Simulation summary

Task: estimate the r²SCAN+U result for MgCo3MnO8 in #5.
Answer: absolute value of the nuclear quadrupole coupling constant of manganese 13.1 MHz and highest zero-field quadrupole resonance frequency of the Mn nuclei 3.83 MHz

Task: estimate the r2SCAN result for BaCaSi in P-62m.
Answer: absolute value of the nuclear quadrupole coupling constant of calcium 1.63 MHz and highest zero-field quadrupole resonance frequency of the Ca nuclei 0.350 MHz

Task: estimate the r²SCAN+rVV10 result for TiTaSe4 in #12.
Answer: absolute value of the nuclear quadrupole coupling constant of tantalum 1178 MHz and highest zero-field quadrupole resonance frequency of the Ta nuclei 251 MHz

Q: What does r2SCAN give for Sr3Cu2Sc2O5S2 in I4/mmm?
A: The absolute value of the nuclear quadrupole coupling constant of scandium is 37.1 MHz, the highest zero-field quadrupole resonance frequency of the Sc nuclei is 7.94 MHz, the V_zz(S) is -0.61 ×10²¹ V/m², the electric field gradient asymmetry η at the sulfur nucleus is 0.00, the absolute value of the nuclear quadrupole coupling constant of sulfur is 1.03 MHz and the highest zero-field quadrupole resonance frequency of the S nuclei is 0.514 MHz.

Q: What does r2SCAN give for Nb4SiC2S in #187?
A: The absolute value of the nuclear quadrupole coupling constant of sulfur is 5.32 MHz and the highest zero-field quadrupole resonance frequency of the S nuclei is 2.66 MHz.

Q: What does r²SCAN+rVV10 give for SrAu3Bi3 in #176?
A: The absolute value of the nuclear quadrupole coupling constant of bismuth is 441 MHz and the highest zero-field quadrupole resonance frequency of the Bi nuclei is 71.5 MHz.

Task: estimate the r2SCAN result for NaZnPO4 in P21/c.
Answer: absolute value of the nuclear quadrupole coupling constant of zinc 4.19 MHz, highest zero-field quadrupole resonance frequency of the Zn nuclei 1.12 MHz, V_zz(P) 0.70 ×10²¹ V/m² and electric field gradient asymmetry η at the phosphorus nucleus 0.07

Task: estimate the r²SCAN+rVV10 result for Sr6PtAs2N in #14.
Answer: absolute value of the nuclear quadrupole coupling constant of nitrogen 0.686 MHz and highest zero-field quadrupole resonance frequency of the N nuclei 0.660 MHz

Task: estimate the r²SCAN+rVV10 result for C13H18N2OS in Cc.
Answer: absolute value of the nuclear quadrupole coupling constant of sulfur 35.8 MHz and highest zero-field quadrupole resonance frequency of the S nuclei 19.0 MHz

Q: What does r2SCAN give for Sc2MgPd2 in #71?
A: The absolute value of the nuclear quadrupole coupling constant of magnesium is 13.3 MHz, the highest zero-field quadrupole resonance frequency of the Mg nuclei is 3.81 MHz, the V_zz(Pd) is 9.85 ×10²¹ V/m², the electric field gradient asymmetry η at the palladium nucleus is 0.56, the absolute value of the nuclear quadrupole coupling constant of palladium is 157 MHz and the highest zero-field quadrupole resonance frequency of the Pd nuclei is 44.7 MHz.

Task: estimate the r2SCAN result for ZrTiSn in I4/mmm.
Answer: absolute value of the nuclear quadrupole coupling constant of titanium 5.72 MHz, highest zero-field quadrupole resonance frequency of the Ti nuclei 1.21 MHz, V_zz(Sn) -1.40 ×10²¹ V/m² and electric field gradient asymmetry η at the tin nucleus 0.00

Task: estimate the r2SCAN result for MnNi2PdN in P4/mmm.
Answer: absolute value of the nuclear quadrupole coupling constant of nickel 11.5 MHz, highest zero-field quadrupole resonance frequency of the Ni nuclei 6.03 MHz, V_zz(N) -1.59 ×10²¹ V/m², electric field gradient asymmetry η at the nitrogen nucleus 0.00, absolute value of the nuclear quadrupole coupling constant of nitrogen 0.787 MHz and highest zero-field quadrupole resonance frequency of the N nuclei 0.590 MHz

Task: estimate the r2SCAN result for LaPd2Au4 in #139.
Answer: absolute value of the nuclear quadrupole coupling constant of palladium 60.1 MHz and highest zero-field quadrupole resonance frequency of the Pd nuclei 18.0 MHz

Task: estimate the r²SCAN+rVV10 result for CaHgCl2 in #166.
Answer: absolute value of the nuclear quadrupole coupling constant of chlorine 2.38 MHz and highest zero-field quadrupole resonance frequency of the Cl nuclei 1.19 MHz

Q: What does r²SCAN+U give for CaLaFe2O6 in #31?
A: The absolute value of the nuclear quadrupole coupling constant of lanthanum is 48.4 MHz and the highest zero-field quadrupole resonance frequency of the La nuclei is 10.0 MHz.

Task: estimate the r2SCAN result for RbHTeOF4 in #15.
Answer: absolute value of the nuclear quadrupole coupling constant of oxygen 8.05 MHz and highest zero-field quadrupole resonance frequency of the O nuclei 2.16 MHz